r2SCAN+rVV10 gives a neutral O-site vacancy (next to 1 Co and 1 Ge) in melilite-type CoSr$_{2}$Ge$_{2}$O$_{7}$ (48-atom cell, from the pure elements) (remark: doubtful: it includes the strain energy of another functional's geometry) a formation energy E$_{f}$ of 3.8 eV.
r2SCAN meta-GGA predicts that the (001) facet of CuAu$_{2}$ [Pnma, No. 62] (8.3 Å film) has a theoretical E$_{g}$ of 0.0 eV.
HSE06+D3(BJ) gives trivanadium heptoxide [Pmmn, No. 59] (remark: doubtful) a theoretical widest DOS gap near the Fermi level E$_{F}$ of 1.889 eV.
DFT (PBEsol) predicts that CuMgS$_{2}$ [P3m1, No. 156] has an atomic volume of 20 Å³/atom.
r2SCAN meta-GGA gives a (110)-oriented slab of Al$_{4}$Co$_{5}$Fe (about 8 Å thick, with Sn for the outermost Al) a N(E) within ~0.2 eV of E$_{F}$ of 0.419 states/eV per atom, a spin polarization near E$_{F}$ of -2.15 % and a maximum local spin moment of 3.039 μ_B.
DFT (PBEsol) gives Zr substituting for Hf in AlCuRhHf [F$\bar{4}$3m, No. 216] (1 in 8) a substitution energy of 0.0 eV.
r2SCAN meta-GGA predicts that Pd$_{8}$SbP$_{2}$ [C2/m, No. 12] has an atomic volume of 15 Å³/atom.
HSE06 hybrid DFT gives the (110) surface of MoRuAl [I4mm] (10.4 Å film) a work function Φ of 4.7 eV.
PET-OMat-S (machine-learned potential) predicts that the (11$\bar{2}$0) facet of C40 titanium disilicide (3.9 Å film) has a surface formation energy of 1.7 J/m2.
DFT (PBEsol) predicts that the (11-20) surface of SrLaPt2P2 [P-3m1] (4.1 Å film) has a surface formation energy of 1.2 J/m2.
r2SCAN meta-GGA gives the (010) facet of Zn$_{5}$Pd$_{6}$Hf [Cmmm, No. 65] (18.1 Å film) a work function Φ of 4.4 eV.
r2SCAN+rVV10 gives an isolated sheet of Ga$_{8}$Te$_{3}$Se$_{5}$ [Cm, No. 8] (1 layer) a cleavage energy of 0.3 J/m2.